First-principles data

DFT (r2SCAN) predicts that tetragonal Sn3CuIr4La2 in P-4m2, no. 115 has a theoretical band gap with spin-orbit coupling of 0.00 eV.
hybrid DFT (HSE06) predicts that monoclinic Pd4TiZrHfAs4 in Pm, no. 6 has a theoretical band gap with spin-orbit coupling of 0.00 eV.
DFT (r2SCAN) predicts that Y2UN3 in Immm has a theoretical band gap with spin-orbit coupling of 0.00 eV.
r²SCAN+rVV10 gives trigonal SiTe in P-3m1, no. 164 a theoretical band gap with spin-orbit coupling of 0.00 eV. Experiment gives SiTe (amorphous) an optical gap of 1.24 eV (mobility edge to mobility edge transition, pump-probe reflectivity).
hybrid DFT (HSE06) predicts that monoclinic NiY6Te5 in C2/m, no. 12 has a theoretical band gap with spin-orbit coupling of 0.00 eV.
hybrid DFT (HSE06) gives cubic ZnCuSb in F-43m, no. 216 a theoretical band gap with spin-orbit coupling of 0.00 eV.
DFT (r2SCAN) gives W2SiP in P4mm a theoretical band gap with spin-orbit coupling of 0.00 eV.
hybrid DFT (HSE06) predicts that monoclinic Bi4SnIn2Ba2 in C2/m, no. 12 has a theoretical band gap with spin-orbit coupling of 0.00 eV.
DFT (r2SCAN) gives cubic GaRhFeHf in F-43m, no. 216 a theoretical band gap with spin-orbit coupling of 0.00 eV.
DFT (r2SCAN) gives IrPdCuSn in F-43m a theoretical band gap with spin-orbit coupling of 0.00 eV.
DFT (r2SCAN) predicts that hexagonal InPt2Sb in P-6m2, no. 187 has a theoretical band gap with spin-orbit coupling of 0.00 eV.
r²SCAN+rVV10 predicts that orthorhombic Th3GeSe2 in Immm, no. 71 has a theoretical band gap with spin-orbit coupling of 0.00 eV.
DFT (r2SCAN) predicts that hexagonal BiPd2Te in P-6m2, no. 187 has a theoretical band gap with spin-orbit coupling of 0.00 eV.
hybrid DFT (HSE06) gives orthorhombic SnAuTe in Pmn2_1, no. 31 a theoretical band gap with spin-orbit coupling of 0.00 eV.
DFT (r2SCAN) gives rhombohedral Cr7W in R-3m, no. 166 a theoretical band gap with spin-orbit coupling of 0.00 eV.
DFT (r2SCAN) predicts that monoclinic Cu2BiBa2S5 in C2/m, no. 12 has a theoretical band gap with spin-orbit coupling of 0.00 eV.
hybrid DFT (HSE06) gives Cs2TlAg2Br7 in I4/mmm a theoretical band gap with spin-orbit coupling of 0.00 eV.
DFT (r2SCAN) gives orthorhombic IrBi2AgO8 in Cmmm, no. 65 a theoretical band gap with spin-orbit coupling of 0.00 eV.
DFT (r2SCAN) gives orthorhombic Cu4U3Ge4 in Immm, no. 71 a theoretical band gap with spin-orbit coupling of 0.00 eV.
r²SCAN+rVV10 gives AmS3 in P21/m a theoretical band gap with spin-orbit coupling of 0.00 eV.
DFT (r2SCAN) predicts that monoclinic SnAg2YS4 in P2/m, no. 10 has a theoretical band gap with spin-orbit coupling of 0.00 eV.
hybrid DFT (HSE06) gives orthorhombic Ba5Sb9 in Fdd2, no. 43 a theoretical band gap with spin-orbit coupling of 0.00 eV.
r²SCAN+rVV10 predicts that monoclinic VPu2K2S6 in C2/m, no. 12 has a theoretical band gap with spin-orbit coupling of 0.09 eV.
hybrid DFT (HSE06) predicts that trigonal ordered Mg0.125Cd0.875O in P3m1, no. 156 has a theoretical band gap with spin-orbit coupling of 1.44 eV.